| compound | system | theory | remark | lg(r<sub>net</sub> / s⁻¹) per site, competing pathways excluded, T = 250 °C | lg(r<sub>net</sub> / s⁻¹) per site, competing pathways excluded, T = 400 °C | lg(r<sub>net</sub> / s⁻¹) per site, competing pathways excluded, T = 550 °C |
|---|---|---|---|---|---|---|
| amorphous SiO<sub>2</sub> surface with an OH density of 4.1 nm⁻² | reaction O-H* + MoO2Br2 → O-MoO2Br* + HBr at a full inhibitor layer of bis(dimethylamino)dimethylsilane (bound by SiMe2(NMe2)2 + H* → SiC4H12N* + C2H7N; 2.1 per nm²), less one molecule per cell,, at a gas pressure of 10 Pa, in a 1.45 nm² simulation cell | transition-state theory on HSE06-D3(BJ)//r2SCAN+rVV10 | not checked against measurements; a higher saddle may lie on the way; an unconfirmed saddle; one patch of a glass that a learned potential made; the reference layer relaxed to a lower form; the slab has a lower form; with estimated vibrations | -0.3 | -0.5 | -0.6 |